Calculated properties

compound; symmetry; system; method; result
SrGaAl2Si; P-3m1; Sn_Ga defect, sublattice concentration 1/8; GGA-PBE; ΔE_sub -0.06 eV
L12 Ag3Au; -; -; GGA-PBE; "electronic density of states near the Fermi level (within about 0.4 eV) 0.282 states/eV per atom; free-carrier plasma energy averaged over all directions 8.249 eV; ρ_0λ averaged over transport directions 9.748 10⁻¹⁶ Ω m²; mixing enthalpy (reference states: Au and Ag, both in space group Fm-3m) -45.04 meV per atom"
Li2RhPtGa4; R-3m; -; PET-MAD-S 1.6 (machine-learned potential); heat of formation -0.63 eV per atom
BaSeS; Cc; (010) surface, 7.4 Å film; GGA-PBE; ionization potential 3.78 eV